r²SCAN run on RaSrGdBiO₆ [C2/c], 155Gd Mössbauer effect finished: isomer shift against a source in SmPd3 (Gd) = 0.47 mm/s, quadrupole coupling (Gd) = -2.23 mm/s, field gradient Vzz (Gd) = -5.06 ×10²¹ V/m²
r²SCAN run on Gd₂B₃C₂ [Cmmm], 155Gd Mössbauer effect finished: isomer shift against a source in SmPd3 (Gd) = 0.55 mm/s, quadrupole coupling (Gd) = 6.63 mm/s, field gradient Vzz (Gd) = 15.1 ×10²¹ V/m², field gradient's asymmetry (Gd) = 0.51
r²SCAN run on Gd₂Si₂O₇ (gadolinium pyrosilicate) [P4₁2₁2], 155Gd Mössbauer effect finished: isomer shift against a source in SmPd3 (Gd) = 0.52 mm/s, quadrupole coupling (Gd) = -7.84 mm/s, field gradient Vzz (Gd) = -17.8 ×10²¹ V/m², field gradient's asymmetry (Gd) = 0.80
r²SCAN run on pyrochlore gadolinium hafnate, 155Gd Mössbauer effect finished: isomer shift against a source in SmPd3 (Gd) = 0.62 mm/s, quadrupole coupling (Gd) = -8.83 mm/s, field gradient Vzz (Gd) = -20.1 ×10²¹ V/m², field gradient's asymmetry (Gd) = 0.00
r2SCAN+rVV10 run on GdCCl [C2/m], 155Gd Mössbauer effect finished: isomer shift against a source in SmPd3 (Gd) = 0.59 mm/s, quadrupole coupling (Gd) = -5.37 mm/s, field gradient Vzz (Gd) = -12.2 ×10²¹ V/m², field gradient's asymmetry (Gd) = 0.27
r²SCAN run on Gd₃WO₆(BO₃) [P6₃], 155Gd Mössbauer effect finished: isomer shift against a source in SmPd3 (Gd) = 0.58 mm/s, quadrupole coupling (Gd) = -6.70 mm/s, field gradient Vzz (Gd) = -15.2 ×10²¹ V/m², field gradient's asymmetry (Gd) = 0.31
r²SCAN run on orthorhombic gadolinium chromite, 155Gd Mössbauer effect finished: isomer shift against a source in SmPd3 (Gd) = 0.55 mm/s, quadrupole coupling (Gd) = -6.02 mm/s, field gradient Vzz (Gd) = -13.7 ×10²¹ V/m², field gradient's asymmetry (Gd) = 0.01
r²SCAN run on GdCuGa₃ [I4mm], 155Gd Mössbauer effect finished: isomer shift against a source in SmPd3 (Gd) = 0.63 mm/s, quadrupole coupling (Gd) = 3.68 mm/s, field gradient Vzz (Gd) = 8.36 ×10²¹ V/m², field gradient's asymmetry (Gd) = 0.00